crystal	symmetry	system	theory	remark	result
rhombohedral ZnInGaO₄	R3m	substitutional Nb on the In site (Nb_{In}), ordered model, charge +2, no free-carrier scattering, 1e20 defects/cm³	r2SCAN + T-matrix and Boltzmann transport	this method missed its lab check on dopants that give free carriers; the defect's scattering is probably a little low; the change in the bonds probably reaches beyond the atoms calculated; the real, disordered material conducts heat much less well	average inverse relaxation time for phonon-defect scattering at 0.5 THz (force-constant change ΔK only) 0.024 ns⁻¹; average inverse relaxation time for phonon-defect scattering at 1 THz (force-constant change ΔK only) 0.32 ns⁻¹; average inverse relaxation time for phonon-defect scattering at 1.5 THz (force-constant change ΔK only) 2.4 ns⁻¹; average inverse relaxation time for phonon-defect scattering at 2 THz (force-constant change ΔK only) 46 ns⁻¹; average inverse relaxation time for phonon-defect scattering at 3 THz (force-constant change ΔK only) 68 ns⁻¹; average inverse relaxation time for phonon-defect scattering at 4 THz (force-constant change ΔK only) 74 ns⁻¹
cubic diamond (C)	-	Te on a lattice site (Te_{C}), charge +2, no free-carrier scattering, 1e20 defects/cm³	HSE06 (partly with r2SCAN force constants) + T-matrix and Boltzmann transport	the same calculation in r2SCAN missed its lab check on dopants that give free carriers; from a small supercell, whose images affect the defect strongly	average inverse relaxation time for phonon-defect scattering at 4 THz (force-constant change ΔK only) 0.19 ns⁻¹; average inverse relaxation time for phonon-defect scattering at 6 THz (force-constant change ΔK only) 1.0 ns⁻¹; average inverse relaxation time for phonon-defect scattering at 8 THz (force-constant change ΔK only) 3.7 ns⁻¹; average inverse relaxation time for phonon-defect scattering at 12 THz (force-constant change ΔK only) 29 ns⁻¹; average inverse relaxation time for phonon-defect scattering at 16 THz (force-constant change ΔK only) 160 ns⁻¹; average inverse relaxation time for phonon-defect scattering at 24 THz (force-constant change ΔK only) 96 ns⁻¹
4H-SiC	P63mc	Er on C's site, 4H polytype, quasi-cubic (k) C site, charge +3, Er relaxed off the site, like an interstitial beside a vacancy, no free-carrier scattering, 1e20 defects/cm³	r2SCAN + T-matrix and Boltzmann transport	this method missed its lab check on dopants that give free carriers; the defect's scattering is probably a little low	average inverse relaxation time for phonon-defect scattering at 2 THz (force-constant change ΔK only) 0.51 ns⁻¹; average inverse relaxation time for phonon-defect scattering at 3 THz (force-constant change ΔK only) 2.9 ns⁻¹; average inverse relaxation time for phonon-defect scattering at 4 THz (force-constant change ΔK only) 12 ns⁻¹; average inverse relaxation time for phonon-defect scattering at 6 THz (force-constant change ΔK only) 190 ns⁻¹; average inverse relaxation time for phonon-defect scattering at 8 THz (force-constant change ΔK only) 250 ns⁻¹; average inverse relaxation time for phonon-defect scattering at 12 THz (force-constant change ΔK only) 250 ns⁻¹
wurtzite AlN	P63mc	C on Al's site, charge +1, no free-carrier scattering, 1e20 defects/cm³	r2SCAN + T-matrix and Boltzmann transport	this method missed its lab check on dopants that give free carriers; the defect's scattering is probably a little low	average inverse relaxation time for phonon-defect scattering at 2 THz (force-constant change ΔK only) 0.046 ns⁻¹; average inverse relaxation time for phonon-defect scattering at 3 THz (force-constant change ΔK only) 0.34 ns⁻¹; average inverse relaxation time for phonon-defect scattering at 4 THz (force-constant change ΔK only) 1.5 ns⁻¹; average inverse relaxation time for phonon-defect scattering at 6 THz (force-constant change ΔK only) 13 ns⁻¹; average inverse relaxation time for phonon-defect scattering at 8 THz (force-constant change ΔK only) 64 ns⁻¹; average inverse relaxation time for phonon-defect scattering at 12 THz (force-constant change ΔK only) 78 ns⁻¹
zinc-blende BP	F-43m	substitutional Ge on the P site (Ge_{P}), charge -1, no free-carrier scattering, 1e20 defects/cm³	HSE06 (partly with r2SCAN force constants) + T-matrix and Boltzmann transport	the same calculation in r2SCAN missed its lab check on dopants that give free carriers	average inverse relaxation time for phonon-defect scattering at 1.5 THz (force-constant change ΔK only) 0.0022 ns⁻¹; average inverse relaxation time for phonon-defect scattering at 2 THz (force-constant change ΔK only) 0.0066 ns⁻¹; average inverse relaxation time for phonon-defect scattering at 3 THz (force-constant change ΔK only) 0.033 ns⁻¹; average inverse relaxation time for phonon-defect scattering at 4 THz (force-constant change ΔK only) 0.12 ns⁻¹; average inverse relaxation time for phonon-defect scattering at 6 THz (force-constant change ΔK only) 1.8 ns⁻¹; average inverse relaxation time for phonon-defect scattering at 8 THz (force-constant change ΔK only) 15 ns⁻¹
beta-Ga2O3	C2/m	Ti on Ga's site, octahedral Ga site, charge +1, no free-carrier scattering, 1e20 defects/cm³	PBEsol (partly with r2SCAN force constants) + T-matrix and Boltzmann transport	the same calculation in r2SCAN missed its lab check on dopants that give free carriers; the defect's scattering is probably a little low; the change in the bonds probably reaches beyond the atoms calculated	average inverse relaxation time for phonon-defect scattering at 1.5 THz (force-constant change ΔK only) 0.39 ns⁻¹; average inverse relaxation time for phonon-defect scattering at 2 THz (force-constant change ΔK only) 2.0 ns⁻¹; average inverse relaxation time for phonon-defect scattering at 3 THz (force-constant change ΔK only) 18 ns⁻¹; average inverse relaxation time for phonon-defect scattering at 4 THz (force-constant change ΔK only) 39 ns⁻¹; average inverse relaxation time for phonon-defect scattering at 6 THz (force-constant change ΔK only) 28 ns⁻¹
alpha-Al₂O₃	-	Fe in an interstitial position (Feᵢ), charge +2, no free-carrier scattering, 1e20 defects/cm³	HSE06 (partly with r2SCAN force constants) + T-matrix and Boltzmann transport	the same calculation in r2SCAN missed its lab check on dopants that give free carriers; the defect's scattering is probably a little low	average inverse relaxation time for phonon-defect scattering at 2 THz (force-constant change ΔK only) 0.83 ns⁻¹; average inverse relaxation time for phonon-defect scattering at 3 THz (force-constant change ΔK only) 4.3 ns⁻¹; average inverse relaxation time for phonon-defect scattering at 4 THz (force-constant change ΔK only) 14 ns⁻¹; average inverse relaxation time for phonon-defect scattering at 6 THz (force-constant change ΔK only) 100 ns⁻¹; average inverse relaxation time for phonon-defect scattering at 8 THz (force-constant change ΔK only) 170 ns⁻¹; average inverse relaxation time for phonon-defect scattering at 12 THz (force-constant change ΔK only) 190 ns⁻¹
3C-GaP	-	substitutional In on the Ga site (In_{Ga}), neutral, 1e20 defects/cm³	r2SCAN + T-matrix and Boltzmann transport	this method missed its lab check	average inverse relaxation time for phonon-defect scattering at 0.5 THz (force-constant change ΔK only) 0.0010 ns⁻¹; average inverse relaxation time for phonon-defect scattering at 1 THz (force-constant change ΔK only) 0.018 ns⁻¹; average inverse relaxation time for phonon-defect scattering at 1.5 THz (force-constant change ΔK only) 0.13 ns⁻¹; average inverse relaxation time for phonon-defect scattering at 2 THz (force-constant change ΔK only) 0.96 ns⁻¹; average inverse relaxation time for phonon-defect scattering at 3 THz (force-constant change ΔK only) 20 ns⁻¹